With HSE06 hybrid DFT, we obtain for Al3CuNiAuY3 [P-6] a computed band-gap energy of 0.00 eV.

With DFT (PBEsol), we obtain for sodium lithium antimonide (Na2LiSb) [P63/mmc] an incompressibility of 24 GPa.

Calculations on Al2In2NAs3 [Amm2] with HSE06 hybrid DFT yield a lowest q = 0 optical phonon frequency ν_opt (minus sign if imaginary) of 41.19 1/cm.

Calculations on scandium hafnium carbide (Sc2HfC2) [Immm] with AM05 yield a ΔHf of -0.57 eV/atom.